DFT results

When chalcopyrite CdSnP2 (I-42d) is calculated with r²SCAN+D4, the formation energy is -0.17 eV per atom. Experiment gives CdSnP2 (I-42d) a formation enthalpy of -89.8 kJ/mol.
When KAsSe2 (Cc) is calculated with hybrid DFT (HSE06), the formation energy is -0.69 eV per atom.
We ran LDA+U on NaCl-type thulium(II) telluride (explicit 4f valence electrons) and found that its bulk modulus is 46 GPa. In experiments on it, the bulk modulus is 46 GPa.
When Sc2Al (P63/mmc) is calculated with HSE06+D3, the spin moment of Sc is 0.25 μB.